We ran DD-r2SCAN on a P-for-N substitution next to a vacancy on the N sublattice in wurtzite gallium nitride (ground-state structure at each charge state q) (remark: not checked against measurements) and found that its relaxation volume for q = -1, E_F at the VBM is 12.4 Å3, its Ω_rel for q = -1 with E_F at the conduction-band minimum is 6.4 Å3, its linear strain dependence of the formation energy under in-plane biaxial tension on (001), defect charge -1, Fermi level pinned at the valence band edge is -159 meV/%, its minimum ∂E_form/∂ε over orientations, uniaxial tension along [100] with lateral relaxation, charge state -1, Fermi level at E_v is -106 meV/% and its max ∂E_form/∂ε for [100] uniaxial stress, tension positive, maximum taken over orientations, charge state q = -1, ε_F = VBM is 50 meV/%.

We ran LC-ωPBE-D3(BJ)/SMD//B3LYP-D4 with no outer waters on the aqueous equilibrium [Au(H2O)2]⁺ + C2O4²⁻ ⇌ [Au(C2O4)(H2O)]⁻ + H2O (ligand, in any protonation state: oxalate) (remark: the same calculation in ωB97M-V/SMD missed its lab check; the method's mean absolute error on like measurements is 8.8 log units) and found that its log₁₀ K_bind (25 °C) is 9.7.

When an Al-for-Hf substitution next to a N-for-O substitution in monoclinic hafnium oxide (charge +3, spin 1/2, on the O site with 3 Hf at a mean 2.08 Å, about C1 symmetry, nucleus: N with 2 O at 1.30 to 1.35 Å, 1 Al at 1.92 Å and 1 Hf at 2.84 Å, part of the defect and with the most spin) is calculated with HSE06, the l = 1 component of the spin population in the atom's PAW sphere is 0.403 electrons.

When the aqueous cleavage of the Si-Si bond of SiH-Si under the dimer of a nine-atom cage cut from Si(100) and capped with H (a cluster model of silicon) by HF (adduct-free direct pathway, 1 M etchant, 3 added explicit waters) is calculated with ωB97M-V/C-PCM//B3LYP-D4 (remark: this method missed its lab check; the change with temperature is unreliable; rough, as its top isn't a saddle), the log10 k (Eyring, per bond, k in s⁻¹, 80 °C, 1 M etchant) is -7.8.

We ran r²SCAN on Li/Hf co-substituted wurtzite AlN with cation-site fractions of 2.08% Li and 4.17% Hf (zero external stress, random alloy modelled by one Al45Hf2LiN48 SQS) (remark: not checked against measurements) and found that its unit-cell edge length a is 3.133 Å and its lattice constant c is 4.989 Å.

When a substitutional Re dopant in cubic diamond (carbon) (q = -1, n_def = 1 × 10²⁰ cm⁻³, no scattering by free carriers) is calculated with r2SCAN + T-matrix and Boltzmann transport (remark: this method missed its lab check on dopants that give free carriers), the mode-averaged phonon scattering rate at 4 THz due solely to defect-induced mass disorder is 28 ns⁻¹, the mode-averaged phonon scattering rate at 6 THz due solely to defect-induced mass disorder is 1500 ns⁻¹, the mode-averaged phonon scattering rate at 8 THz due solely to defect-induced mass disorder is 230 ns⁻¹, the mode-averaged phonon scattering rate at 12 THz due solely to defect-induced mass disorder is 75 ns⁻¹, the mode-averaged phonon scattering rate at 16 THz due solely to defect-induced mass disorder is 54 ns⁻¹ and the mode-averaged phonon scattering rate at 24 THz due solely to defect-induced mass disorder is 76 ns⁻¹.

When the gas-phase reaction of TiF4 with HN(CH3)2 to form Ti(N(CH3)2)F3 by proton transfer and HF elimination is calculated with r2SCAN-D4//ωB97X-D3(BJ) (remark: the same calculation in ωB97M-V missed its lab check on transition metals' reaction enthalpies), the heat of reaction ΔH at 298 K is 73.4 kJ/mol.

We ran r2SCAN with spin–orbit coupling + Boltzmann transport with a constant mean free path on Rh2Y [Fd-3m] (relaxed using the r2SCAN functional) (remark: the same calculation in r2SCAN missed its lab check) and found that its Hall carrier concentration n_H at 295 K (from the magnitude of the mean R_H) is 2.67 ×10²² cm⁻³ and its Hall-effect mobility at 295 K per nm of carrier mean free path is 1.39 cm2/V·s.